Calculated properties

3C-SiC, Cr interstitial
functional: HSE06
distance from the Cr atom to its nearest neighbour, C (charge +3): 1.90 Å
distance from the Cr atom to its nearest neighbour, C (charge +2): 1.92 Å
distance from the Cr atom to its nearest neighbour, C (charge +1): 1.97 Å